formula	method	remark	permeation barrier across the sheet, referenced to the lowest-energy site [eV]
one Re atom on free-standing pristine monolayer InSe	HSE06+rVV10 on r2SCAN+rVV10 geometries	not checked against measurements; may not be converged	3.22